ordered Sn<sub>0.5</sub>Ge<sub>0.5</sub>Se (Pmc2<sub>1</sub>), two-dimensional crystal, 2 layers thick by LDA → theoretical min. direct gap 0.784 eV